hafnium vanadium lead carbide (HfV3Pb2C2) (P3m1) | PET-OMAD-S (machine-learned potential) | lowest Γ-point phonon frequency excluding acoustic modes (imaginary reported as negative): 45.06 1/cm
Ni4IrCu2 (C2/m) | DFT-PBEsol | lowest Γ-point phonon frequency excluding acoustic modes (imaginary reported as negative): 111.2 1/cm
AsCl3 (R-3), at 2 GPa | PET-MAD-S 1.6+D3(BJ) (machine-learned potential) | lowest Γ-point phonon frequency excluding acoustic modes (imaginary reported as negative): 53.46 1/cm
LiCs2NF6 (Fm-3m) | PET-OMat-S (machine-learned potential) | lowest Γ-point phonon frequency excluding acoustic modes (imaginary reported as negative): -336.4 1/cm